Computed values

aqueous SiF-Si at a corner of a ten-atom cage cut from silicon and capped with H, as on a (111) face, dash indicates the target bond, before onset of attack by B3LYP-D4/C-PCM → Si–Si distance to the leaving group 2.349 angstrom
a shorted capacitor of tetragonal (P4mm) BaTiO3 (001) between SrO-ended SrRuO3(001) electrodes, 17 cation planes thick, ending in TiO2, cubic perovskite SrRuO3 strained to fit the film, abrupt single-domain model, with Zr in place of all the outermost cations at its top interface by spin-polarized r2SCAN+rVV10 on geometries relaxed without spin (remark: not checked against measurements) → energy of the up-polarized state relative to the down-polarized state 0.03 J m⁻²
aqueous reaction H3PO4 + Si(OH)3(OSi(OH)2(NHSiH3)) → SiH3(NH2) + Si(OH)2(OSi(OH)3)(OP(O)(OH)2), non-ionized species at 1 mol·L⁻¹ in pure water, solvent not modeled explicitly by DLPNO-CCSD(T)/CBS//B3LYP-D4 plus ωB97M-V/SMD solvation (remark: checked against only a few measurements) → reaction free energy at 25 °C -38.4 kJ/mol
gaseous MoH(CO)2, name: dicarbonylhydridomolybdenum by ωB97M-V without VV10//ωB97X-D3(BJ) → permanent dipole moment (PDM) 5.75 D